Computed values

1. cinnabar (HgS) [P3221], Cr substituting for Hg, 1 in 12: LAK (remark: doubtful: it includes the strain energy of another functional's geometry) substitution energy -0.77 eV
2. Zr4ZnInC2 [P-6m2], (11-20) surface, 5.0 Å film: PBEsol work function 3.42 eV